Simulation summary

* amorphous SiO2 with 4.1 OH per nm², H2 adsorbed on a full inhibitor layer of 2,2,6,6-tetramethyl-3,5-heptanedione (enol) (bound by Hthd + OH* → C11H19O2* + H2O; 1.4 per nm²), 1.45 nm² cell: rev-vdW-DF2//r2SCAN+rVV10 (remark: r2SCAN+rVV10 missed its lab check on layers' densities and losses; one patch of a glass that a learned potential made; the reference surface relaxed to a lower form; the slab has a lower form) energy change on adsorption of the intact molecule (negative if bound) -0.06 eV
* amorphous Si3N4 surface with 4.3 NH2 nm⁻² and 4.3 NH nm⁻², (2,4-dimethylpentadienyl)(ethylcyclopentadienyl)ruthenium adsorbed on a full inhibitor layer of acetic acid (bound by AcOH + NH2* → C2H3O2* + NH3; 4.3 per nm²), surface cell area 1.16 nm²: HSE06-D3(BJ)//r2SCAN+rVV10 (remark: not checked against measurements; one patch of a glass that a learned potential made; the slab has a lower form) energy change on adsorption of the intact molecule (negative if bound) -1.00 eV
* bare TiN(100), bis(ethylcyclopentadienyl)ruthenium adsorbed on a full inhibitor layer of pyridine (bound by pyridine → C5H4N* + ½ H2; 4.5 per nm²), less one molecule per cell,, 1.78 nm² cell: rev-vdW-DF2//r2SCAN+rVV10 (remark: not checked against measurements; its electronic state is in doubt) energy change on adsorption of the intact molecule (negative if bound) -0.57 eV
* amorphous Al2O3 with 7.2 OH/nm², W(CO)6 adsorbed, surface cell area 1.11 nm²: ωB97M-V//r2SCAN+rVV10 (remark: not checked against measurements; includes a surface proton's move; one patch of a glass that a learned potential made; the slab has a lower form) energy change on adsorption of the intact molecule (negative if bound) -0.86 eV
* pristine Mo(110), bis(tert-butylimido)bis(dimethylamido)molybdenum adsorbed on a full inhibitor layer of aniline (bound by aniline → C6H6N* + ½ H2; 2.6 per nm²), surface cell area 1.54 nm²: rev-vdW-DF2//r2SCAN+rVV10 (remark: not checked against measurements) energy change on adsorption of the intact molecule (negative if bound) -0.76 eV
* bare W(110), MoOCl4 adsorbed on a full inhibitor layer of bis(dimethylamino)dimethylsilane (bound by SiMe2(NMe2)2 → SiC4H12N* + C2H6N*; 1.3 per nm²), less one molecule per cell,, 1.48 nm² cell: optB88-vdW//r2SCAN+rVV10 (remark: not checked against measurements; its electronic state is in doubt) energy change on adsorption of the intact molecule (negative if bound) -5.33 eV
* amorphous HfO2 with 6.7 OH/nm², (cyclopentadienyl)tris(dimethylamido)hafnium adsorbed on a full inhibitor layer of pivalic acid (bound by tBuCOOH + OH* → C5H9O2* + H2O; 3.3 per nm²), surface cell area 1.19 nm²: rev-vdW-DF2//r2SCAN+rVV10 (remark: not checked against measurements; one patch of a glass that a learned potential made) energy change on adsorption of the intact molecule (negative if bound) -0.60 eV
* bare Cu(111), H2O adsorbed on a full inhibitor layer of HCOOH (bound by HCOOH → CHO2* + ½ H2; 6.7 per nm²), 1.48 nm² cell: rev-vdW-DF2//r2SCAN+rVV10 (remark: r2SCAN+rVV10 missed its lab check on layers' densities and losses; includes a rearrangement of the surface) energy change on adsorption of the intact molecule (negative if bound) -0.58 eV
* pristine Ru(0001), (2,4-dimethylpentadienyl)(ethylcyclopentadienyl)ruthenium adsorbed, surface cell area 1.01 nm²: RPBE//r2SCAN+rVV10 (remark: not checked against measurements; crowded by its periodic images; the adsorbed molecule has a nearly broken bond) energy change on adsorption of the intact molecule (negative if bound) 0.59 eV